Q: What does LDA give for orthorhombic TaNbZr2Ti4As4 [Amm2, orthorhombic] (remark: doubtful: it includes the strain energy of another functional's geometry)?
A: The heat of formation is -0.84 eV/atom.

Q: What does r2SCAN give for tetragonal SrHfPb2O6 [P4mm, tetragonal]?
A: The heat of formation is -2.36 eV/atom.

Task: estimate the r2SCAN result for monoclinic FeCo2Se4 [C2/m, monoclinic].
Answer: heat of formation -0.30 eV/atom

Task: estimate the HSE06 result for tetragonal WSi8 [I4/mmm, tetragonal].
Answer: heat of formation 0.48 eV/atom

Q: What does BLYP give for SrNb2S6 [P-31m]?
A: The heat of formation is -1.21 eV/atom.

Q: What does MS2 give for orthorhombic TiNiGeSi [Pmn21, orthorhombic] (remark: doubtful: it includes the strain energy of another functional's geometry)?
A: The heat of formation is -0.37 eV/atom.

Task: estimate the LDA result for orthorhombic Mo2As2P [Imm2, orthorhombic] (Imm2 ordered phase, 10% dissimilar pairs) (remark: doubtful: it includes the strain energy of another functional's geometry).
Answer: heat of formation -0.31 eV/atom

Task: estimate the WC result for hexagonal NaCuSe [P63/mmc, hexagonal].
Answer: heat of formation -0.59 eV/atom